Calculated properties

Compound; Space group; Case; Functional; Remark; Result
CuAu-I Ga0.5Al0.5As; -; Cd_Al, ordered structure, atoms exchanged with the bulk elements; rev-vdW-DF2 with HSE06 band edges; not checked against measurements; "defect formation enthalpy with the Fermi energy at midgap 1.29 eV; defect charge state q (E_F at midgap) -1 e"
self-trapped-hole peroxide state (q = +2) in a-In-Ga-Zn-O with In:Ga:Zn = 1:4:1; -; charge +2, as a peroxide ion, with O bonded to In at 2.23 Å, Ga at 2.31 Å, and O bonded to Ga at 1.92 Å, Zn at 2.13 Å; r²SCAN; "a learned potential made the glass; the holes would rather be in the valence band"; "d(O–O) 1.488 angstrom; wavenumber of the highest harmonic normal mode of the defect in a frozen host 866 1/cm; average Bader charge of those O atoms -0.71 e"
gaseous Li(allyl); -; -; PBE0-D3(BJ); -; "shortest Li-C distance, centre to ligand 2.020 angstrom; r_max(Li–C), central atom to ligand 2.067 angstrom; intrinsic atomic orbital (IAO) charge of the central Li atom 0.92 e; central-atom Li charge from Bader charge analysis 0.88 e"
bare Ru(0001); -; "C atom (bonded to 3 H and Hf; one of 2 alike) of intact adsorbed HfCp2Me2, coverage 0.99 per nm²"; RPBE ΔSCF on r2SCAN+rVV10 geometries; "not checked against measurements; at best metastable, as a reacted form is lower; the hole is probably overscreened in this small cell; a charge-transfer final state, so the main line may lie higher"; core-level C 1s binding-energy shift (relative to C bonded to 3 H and Hf in gaseous HfCp2Me2, after adding the adsorbate-free surface's work function) 0.12 eV
InGaZnO4 quenched into the amorphous state at 270 K ps⁻¹; -; "In atom (bonded to 6 O; 3.58 Å from the defect) at interstitial H (charge +1; as a hydroxyl; nearest metals Zn at 2.4 Å, In at 2.6 Å, Ga at 2.6 Å, In at 2.8 Å and In at 2.9 Å)"; LAK on r2SCAN geometries; "such values missed their lab check, which had only other elements; a learned potential made the glass"; ¹¹⁵In C_Q -91 MHz
Na2AuSn3; P6_3/mmc, No. 194; relaxed using the r2SCAN functional; GGA-PBEsol; -; Fermi velocity averaged over the Fermi surface 4.91 ×10⁵ m/s
O/Ge(100), coverage 6.3 O nm⁻², adsorbed on the clean p(2×2) buckled-dimer reconstruction; -; in-plane supercell area: 1.28 nm2; r2SCAN+rVV10; a rebuilt layer, which a real surface needn't reach; n_bb,broken per simulation cell 8
Cl transfer from adsorbed cyclo[CH(SiCl)CHCHCHCH] to the Si-terminated tetragonal MoSi2(112) surface to form adsorbed cyclo[CH(Si)CHCHCHCH]; -; -; optB88-vdW//rev-vdW-DF2; "not checked against measurements; the surface itself rearranges"; reaction energy for separately adsorbed reactants and products -0.04 eV
Rb; Im-3m; r2SCAN structure; HSE06 + Boltzmann transport with a constant mean free path; not checked against measurements; "transverse Lorentz-force magnetoresistance Δρ/ρ (mean over three axes, B × MFP = 100 T nm) 0.00 %; transverse Lorentz-force magnetoresistance Δρ/ρ (mean over three axes, B × MFP = 1000 T nm) 0.022 %; longitudinal Lorentz-force magnetoresistance Δρ/ρ_0 (three-axis mean, B × mean free path = 100 T nm) 0.00 %; longitudinal Lorentz-force magnetoresistance Δρ/ρ_0 (three-axis mean, B × mean free path = 1000 T nm) 0.014 %"
rutile-type TiO2(110) fluorinated to 5.2 terminal F and 5.2 bridging F per square nanometer; -; etch step *TiF2 + *O + HF(g) + HF(g) → *TiF2-F + *O-H + HF(g) (HF splitting its H-F bond over TiF2 and O, with a second HF as the proton's relay), before the step, one Ti at the site has bonded neighbors O at 1.86, 1.90, 1.90, 2.02 Å and F at 1.97, 1.97 Å, simulation cell area 1.15 nm²; ωB97M-V//r2SCAN+rVV10; "not checked against measurements; sensitive to the slab's thickness; the surface is metastable, as it has a lower form"; "E_a from the adsorbed state 1.31 eV; transition state energy with respect to the separated reactants 0.73 eV; reverse activation energy from the adsorbed products 0.51 eV"
2H-MoTe2; P63/mmc; Sn on Te's site; DD-RSH-CAM; a charge may not be stable; "ZPL (h⁺ capture at q = -1) 0.67 eV; relaxation energy for hole capture in charge state -1 0.28 eV; average phonon energy for hole capture in charge state -1 10 meV; S (Huang–Rhys, lower bound) for h⁺ capture at q = -1 27.8; classical hole capture barrier (q = -1) 0.13 eV; free-to-bound emission peak (radiative hole capture, initial q = -1) 0.39 eV"
Pd8In2Se; P4/mmm, No. 123; relaxed using the r2SCAN functional; HSE; -; Fermi velocity averaged over the Fermi surface 5.92 ×10⁵ m/s
hydroxyl-terminated monoclinic HfO2(-111) with 2.3 terminal and 2.3 bridged OH per nm²; -; "band of the rock of CH3 bonded to N (the 3rd highest in wavenumber of 3 such; 2 modes per cell) at the reacting site after the step O-H* + SiMe2(NMe2)2 → O-SiMe2(NMe2)* + HNMe2, slab model with a cell area of 1.3 nm²"; r2SCAN+rVV10; the product may have lower forms; relative contribution of the named vibration to the band 74 %
gas-phase dissociative electron attachment e⁻ + CF3CH=CHCF3 → CF3CHCH⁻ + CF3; -; parent molecule: (E)-1,1,1,4,4,4-hexafluoro-2-butene; PBE0-D3(BJ)//ωB97X-D3(BJ); not checked against measurements; 0 K thermochemical limit for the reaction 3.03 eV
the gas-phase dissociative electron attachment e⁻ + SbH2Br → SbHBr⁻ + H; -; -; B2GP-PLYP-D3(BJ)//ωB97X-D3(BJ); not checked against measurements; 0 K thermochemical limit for the reaction 0.95 eV
Ge-substituted ZrO2 with the tetragonal P42/nmc structure and an Ge cation fraction of 6.25%; -; film constrained in plane to the (111) net of the polar phase, biaxially strained by +2%, own lowest-energy orientation, alloy modeled by one Zr30Ge2O64 SQS; r²SCAN; "the same calculation in r2SCAN+rVV10 missed its lab check; the tetragonal cell is distorted, and is tetragonal only on average"; "tr(ε^S)/3 (static, relative) 35.5; static κ normal to the film at fixed strain, fourfold axis about 55° off the film normal 28.0; lowest principal clamped static permittivity ε^S 19.4; intermediate principal static dielectric constant (strain-clamped) 33.4; largest principal static dielectric constant at fixed strain 53.6"
tetragonal (P42/nmc) phase of Hf0.5Zr0.5O2 doped with Al on 12.5% of cation sites, with 3.12% of the O sites vacant for charge compensation; -; film constrained in plane to the (001) net of the polar phase, biaxially strained by +2%, own lowest-energy orientation, alloy modeled by one Hf14Zr14Al4O62 SQS; r2SCAN+rVV10; the tetragonal cell is distorted, and is tetragonal only on average; "average Bader charge of Al 2.58 e; average Bader charge of Hf 2.73 e; average Bader charge of Zr 2.69 e; average Bader charge of O -1.39 e"
gaseous WClBr2; -; name: dibromochlorotungsten; PBE0-D3(BJ)//ωB97X-D3(BJ); the doublet is spin-contaminated, so the true gap may differ much; electronic energy of the doublet relative to the quartet 0.59 eV
the reaction Co(iPr-dad)2(g) + 2 SiH3N(CH3)2(g) → CoSi2(s) + 2 HN(CH3)2(g) + 10/3 CH3CCH(g) + 2 CH3CN(g) + C2H4(g) + 19/3 H2(g) + N2(g); -; iPr-dad: 1,4-diisopropyl-1,4-diazabutadiene; ωB97M-V with measured sublimation enthalpies and rev-vdW-DF2's formation energy of the solid; this method missed its lab check; reaction enthalpy at 298 K 7.89 eV
gas-phase dissociative electron attachment e⁻ + tBuCHO → (CH3)2CCHO⁻ + CH3; -; parent molecule: 2,2-dimethylpropanal; CCSD(T)//ωB97X-D3(BJ); not checked against measurements; 0 K thermochemical limit for the reaction 1.79 eV
outward diffusion of H at the Al-terminated Al3Ta(110) surface; -; 1.4 H atoms/nm², from its most stable site 2.15 to 4.3 Å deep to that up to 2.15 Å deep; r2SCAN+rVV10 on rescaled rev-vdW-DF2 geometries; not checked against measurements; overall classical barrier height (ZPE excluded) 0.37 eV
N-N bond scission in adsorbed N2 to give 2 N* on Mo(110) precovered by 23.2 B nm⁻²; -; periodic surface cell of 1.12 square nanometres; rev-vdW-DF2; not checked against measurements; reaction energy for separately adsorbed reactants and products -2.15 eV
[Hf(C4H3O6)(OH)(H2O)3] species in an aqueous medium; -; "capped octahedral, singlet, ligand bound by 1 alcohol O and 2 carboxyl O, protonated at alcohol O; ligand, in any protonation state: L-tartrate"; ωB97M-V/SMD//B3LYP-D4 with no outer waters; -; "Wiberg bond order from Hf to the ligand's alcohol O 0.72; lowest Hf–O(carboxyl) Wiberg bond index 0.42; Hf–O(ligand carboxyl) Wiberg bond order (max.) 0.51; WBI of the Hf–O(hydroxide) bond 0.81; lowest Hf–O(H2O) WBI 0.34; largest Hf–water Wiberg bond order 0.36"
clean (100) surface of TiN; -; "MoCl5 adsorbed on a full inhibitor layer of hexafluoroacetylacetone (enol) (bound by Hhfac → C5HO2F6* + ½ H2; 2.8 per nm²), 1.78 nm² periodic slab model"; transition-state theory on rev-vdW-DF2//r2SCAN+rVV10; "not checked against measurements; the adsorbed precursor is ionized, so this holds only at about one per cell; with estimated vibrations"; decadic logarithm of the molecular desorption rate constant in s⁻¹ at 250 °C 12.4
amorphous In-Ga oxide (In:Ga = 2:1); -; O atom (neighbours Ga at 2.04 Å (which has 6 O), In at 2.12 Å (5 O), In at 2.19 Å (6 O), In at 2.26 Å (7 O)), defect-free, quenched sample 2; r2SCAN ΔSCF; "not checked against measurements; a learned potential made the glass"; XPS chemical shift ΔE_b of the O 1s level relative to its mean in the defect-free film 0.46 eV
Si3≡Si• dangling bond near the Si2N2O/Si(001) interface; -; 1.0 Å into the Si from interface 2, total charge +1, reaction: Si-H + H in a bond of the channel → bare Si + H2; HSE06 + transition-state theory with a kT/h prefactor; "one path at one site in one model; the H2 is bound to the site; the reactants have a lower arrangement; this method missed its lab check"; "log10 k_f (k_f in s⁻¹, ZPE-corrected) at 125 °C 3.9; log10 k_f (k_f in s⁻¹, ZPE-corrected) at 400 °C 7.8"
gaseous CoBr2⁻; -; anion of: cobalt dibromide; ωB97M-V//ωB97X-D3(BJ); -; ground-state 2S + 1 value 3
TiSi2; Fddd, No. 70; free-standing [100] NW (diameter 0.47 nm), a shortest and c longest, Ti2Si4 per period, 6 atoms in total; PBEsol on rescaled r2SCAN geometries; "partly reconstructed from the ideal cut; another spin state competes"; "largest local magnetic moment on any atom 1.07 μ_B; min. on-site moment μ_min (negative if antiparallel to μ_max) -0.02 μ_B; Σμ_i over all atoms in the 6-atom cell 1.54 μ_B"
La5Ru3Al2; I213; r2SCAN structure; r2SCAN with spin–orbit coupling; -; ρ₀ × λ, isotropic constant electron mean free path 31.6 ×10⁻¹⁶ Ω m²
NiSi(010) (clean surface, Pnma indexing, b = shortest axis); -; Si atom (bonded to 4 Cl, and to Si of the surface) of intact adsorbed SiCl4, adsorbate coverage of 0.89 per nm²; RPBE ΔSCF on r2SCAN+rVV10 geometries; "not checked against measurements; the thin slab distorts; the surface is metastable, as it has a lower form; at best metastable, as a reacted form is lower"; XPS chemical shift of Si 2p3/2 vs. Si bonded to 4 Cl in SiCl4(g) (adsorbate-free surface work function added) -3.54 eV
InN; P63mc; perfect basal screw dislocation, Burgers vector 1/3⟨11-20⟩, line along ⟨11-20⟩, core structure: shuffle set, in the middle of a six-membered ring, dipole array with cores 17 Å apart; LAK on r2SCAN geometries; "not checked against measurements; the cell has little or no gap, so it may not be converged"; dislocation line energy (core + elastic) 0.935 eV/Å
a-Si3N4 surface at coverages of 4.3 nm⁻² for NH2 and 4.3 nm⁻² for NH; -; O atom (bonded to N and Si of the surface) of adsorbed atomic O, adsorbate coverage of 0.86 per nm²; PBEsol ΔSCF on r2SCAN+rVV10 geometries; "its lab check passed, but had no case like this; one small patch, and a learned potential made the glass; the surface is metastable, as it has a lower form; a bond of the surface opens; less sure, as electrons probably drifted into a level that the hole pulls down"; O 1s XPS peak position on a binding-energy scale zeroed at the adsorbate-free surface's vacuum level and calibrated with one measured line 535.97 eV